Computed values

Within HSE06, a Si dangling bond backed by two C and one N near the nitrided SiO2/4H-SiC(11-20) interface (0.6 Å into the 4H-SiC from interface 1, total charge 0, reaction: Si-F + H2O → Si-OH + HF) (remark: one path at one site in one model; an end point may not be fully relaxed; the path dips below its start; the reactants have a lower arrangement; not checked against measurements) is found to have an energy of reaction (final minus initial state) of 0.76 eV.

Within r2SCAN+rVV10, an As dangling bond (backed by one Al, one Ga and one In) near the interface of Al₂O₃ on As-terminated In₀.₅Ga₀.₅As(001) (1.0 Å into the In0.5Ga0.5As from interface 2, the lower As-terminated (001) face of In0.5Ga0.5As against Al2O3, total charge 0, reaction: As-H + HF → As-F + H2) (remark: one path at one site in one model; an end point may not be fully relaxed; the path dips below its start; not checked against measurements) is found to have an energy of reaction (final minus initial state) of 0.88 eV.

V_O near the a-Al₂O₃/bixbyite-In₂O₃(001) interface (1.1 Å into the amorphous Al2O3 from interface 2, total charge +1, reaction: H in the O vacancy → the vacancy + H on a nearby anion) was studied in HSE06 (remark: one path at one site in one model; an end point may not be fully relaxed; the path dips below its start; the products have a lower arrangement; not checked against measurements), where its energy of reaction (final minus initial state) equals 0.74 eV.

Within HSE06, a •N=Si2 center near the Si₃N₄ interface with polar GaN surfaces (5.5 Å into the amorphous Si3N4 from interface 1, the Ga face, (0001), of GaN against Si3N4, total charge 0, reaction: N• + H2 → N-H + H) (remark: one path at one site in one model; an end point may not be fully relaxed; the path dips below its end; not checked against measurements) is found to have an energy of reaction (final minus initial state) of -1.10 eV.

an O vacancy near the interface of amorphous Al2O3 on β-Ga2O3(-201) (1.1 Å into the amorphous Al2O3 from interface 1, total charge +2, reaction: H in the O vacancy + H on a nearby anion → the vacancy + H2) was studied in r2SCAN (remark: one path at one site in one model; the reactants have a lower arrangement; the products have a lower arrangement; not checked against measurements), where its energy of reaction (final minus initial state) equals 0.28 eV.

V_O defect in the interface region of a-SiO₂ on a-InGaZnO₄, interface model 2 (5.4 Å into the amorphous SiO2 from interface 1, total charge 0, reaction: Si-Si + a free H atom → Si• + H-Si, or a bridge of H) was studied in RPBE (remark: one path at one site in one model; the start was held apart, and is no minimum; not checked against measurements), where its energy of reaction (final minus initial state) equals -1.19 eV.

A Si dangling bond (backed by three Si, a model of the Pb1 centre) near the interface of interface model 2 of SiO₂ on Si(001) (1.1 Å into the Si from interface 2, total charge 0, reaction: Si-H → H in one of that atom's back bonds) was studied in r2SCAN (remark: one path at one site in one model; the bonds that change differ from those named; an end point may not be fully relaxed; the path dips below its end; the same calculation in HSE06 missed its lab check), where its energy of reaction (final minus initial state) equals 1.44 eV.

Within HSE06, oxygen atom at a regular site near the amorphous Al₂O₃/amorphous InGaZn₄O₇ interface (3.8 Å into the amorphous InGaZn4O7 from interface 2, total charge +1, reaction: among the atoms of O-H, a step that breaks Zn-O, Zn-O and O-H and forms Zn-O and O-H) (remark: one path at one site in one model; not checked against measurements) is found to have an energy of reaction (final minus initial state) of 0.42 eV.

Within r2SCAN, an O vacancy near the interface of orthorhombic HfO2(100) on amorphous SiO2 (0.7 Å into the orthorhombic HfO2 from interface 1, total charge 0, reaction: among the atoms of the O vacancy + H2, a step that breaks O-Si and forms Hf-O and Hf-H) (remark: one path at one site in one model; the start was held apart, and is no minimum; not checked against measurements) is found to have an energy of reaction (final minus initial state) of -1.21 eV.

the Si dangling bond with one back bond each to Ge, O and Si near the SiO₂/Si₀.₅Ge₀.₅(001) interface (Si₀.₅Ge₀.₅ strained to Si) (0.7 Å into the Si0.5Ge0.5 from interface 2, total charge +1, reaction: among the atoms of Si-H + H in a bond of the channel, a step that breaks Si-H and Si-H and forms Si-Si and H-H) was studied in HISS (remark: one path at one site in one model; the H2 is bound to the site; the same calculation in HSE06 missed its lab check), where its energy of reaction (final minus initial state) equals 0.47 eV.

A Si dangling bond (backed by three Si, a centre of the Pb family) near the interface of Si₂N₂O/Si(001) (0.8 Å into the Si from interface 1, total charge 0, reaction: Si-H → bare Si + H in a nearby bond) was studied in r2SCAN (remark: one path at one site in one model; the same calculation in HSE06 missed its lab check), where its energy of reaction (final minus initial state) equals 1.75 eV.

Within HISS, O vacancy in the vicinity of the a-In₃GaZn₂O₈/a-Al₂O₃ interface (0.6 Å into the amorphous In3GaZn2O8 from interface 2, total charge +2, reaction: H in the O vacancy + H on a nearby anion → the vacancy + H2) (remark: one path at one site in one model; the end is hardly a minimum; the reactants have a lower arrangement; not checked against measurements) is found to have an energy of reaction (final minus initial state) of 1.28 eV.

Within HISS, a Si dangling orbital (•Si≡Ge2O) in the near-interface region of HfO₂/SiO₂ on (001)-oriented Si₀.₇₅Ge₀.₂₅ strained to the Si lattice (0.4 Å into the Si0.75Ge0.25 from interface 4, the lower (001) face of Si0.75Ge0.25 against SiO2, total charge 0, reaction: Si-H + H2O → Si-OH + H2) (remark: one path at one site in one model; the molecule starts bonded to another atom; the products have a lower arrangement; not checked against measurements) is found to have an energy of reaction (final minus initial state) of 1.05 eV.

Within r2SCAN+rVV10, Si_2O≡Si dangling bond near the Si(001)/Al₂O₃ interface (0.6 Å into the Si from interface 1, the upper (001) face of Si against Al2O3, total charge 0, reaction: Si• + HCl → Si-Cl + H) (remark: one path at one site in one model; the released atom ends up bonded, not free; the products have a lower arrangement; not checked against measurements) is found to have an energy of reaction (final minus initial state) of -0.84 eV.

a Si dangling bond (backed by two Si and one O) near the interface of HfO2/SiO2 on Si(001) (0.5 Å into the Si from interface 4, the lower (001) face of Si against SiO2, total charge 0, reaction: Si-H + H2O → Si-OH + H2) was studied in HISS (remark: one path at one site in one model; the molecule starts bonded to another atom; the products have a lower arrangement; not checked against measurements), where its energy of reaction (final minus initial state) equals 1.06 eV.

nitrogen vacancy near the Al₂O₃/GaN(0001) interface (1.5 Å into the GaN from interface 1, the Ga face, (0001), of GaN against Al2O3, total charge +2, reaction: H in the N vacancy → the vacancy + H on a nearby anion) was studied in HISS (remark: one path at one site in one model; not checked against measurements), where its energy of reaction (final minus initial state) equals 0.21 eV.

a Si dangling bond (backed by three Si) near the interface of SiO2 on Si0.75Ge0.25(001) strained to Si (0.8 Å into the Si0.75Ge0.25 from interface 2, total charge -1, reaction: Si-H + H in a bond of the channel → bare Si + H2) was studied in HISS (remark: one path at one site in one model; the bonds that change differ from those named; the reactants have a lower arrangement; the products have a lower arrangement; the same calculation in HSE06 missed its lab check), where its energy of reaction (final minus initial state) equals 0.45 eV.

an N vacancy near the interface of Si3N4 on Si(001) (3.7 Å into the amorphous Si3N4 from interface 1, total charge +1, reaction: the N vacancy + H2 → 2 H on its cations) was studied in HSE06 (remark: one path at one site in one model; not checked against measurements), where its energy of reaction (final minus initial state) equals -0.93 eV.

Within HSE06, O vacancy in the vicinity of the a-InGaZn₄O₇/a-HfO₂ interface (2.9 Å into the amorphous InGaZn4O7 from interface 2, total charge +1, reaction: H in the O vacancy → the vacancy + H on a nearby anion) (remark: one path at one site in one model; an end point may not be fully relaxed; may include a change elsewhere in the stack; not checked against measurements) is found to have an energy of reaction (final minus initial state) of 0.28 eV.

Within r2SCAN, a •N≡Si2Ga center near the Si₃N₄ interface with polar Al₀.₂₅Ga₀.₇₅N surfaces (1.1 Å into the amorphous Si3N4 from interface 1, the metal face, (0001), of Al0.25Ga0.75N against Si3N4, total charge 0, reaction: N• + H2 → N-H + H) (remark: one path at one site in one model; the released atom ends up bonded, not free; not checked against measurements) is found to have an energy of reaction (final minus initial state) of -1.70 eV.

Within HISS, O vacancy in the vicinity of the a-SiO₂/a-ZrO₂ interface (1.2 Å into the amorphous ZrO2 from interface 1, total charge +2, reaction: H in the O vacancy + H on a nearby anion → the vacancy + H2) (remark: one path at one site in one model; an end point may not be fully relaxed; not checked against measurements) is found to have an energy of reaction (final minus initial state) of -0.55 eV.